Calculated properties

Within r2SCAN+rVV10, a single Sn adatom on monolayer h-BN (unreacted with the surface) (remark: this method missed its lab check) is found to have a binding energy relative to the free atom (positive = bound) of 0.55 eV.
Within r2SCAN+rVV10, one Rh atom on an otherwise adsorbate-free monoclinic WO$_3$(001) slab (unreacted with the surface) (remark: this method missed its lab check) is found to have a binding energy relative to the free atom (positive = bound) of 3.49 eV.
a single Sb adatom on bare C54-TiSi2(001) (reactive adsorption included) was studied in RPBE (remark: the same calculation in r2SCAN+rVV10 missed its lab check; it reacts with the surface, and a lower structure may well be missing; the thin slab distorts; the surface is metastable, as it has a lower form), where its binding energy relative to the free atom (positive = bound) equals 3.41 eV.
an adsorbed Mg monomer on clean NiSi(010) (Miller indices referred to the Pnma cell with shortest edge b) (unreacted with the surface) was studied in r2SCAN+rVV10 (remark: this method missed its lab check; the thin slab distorts; the surface is metastable, as it has a lower form), where its binding energy relative to the free atom (positive = bound) equals 2.69 eV.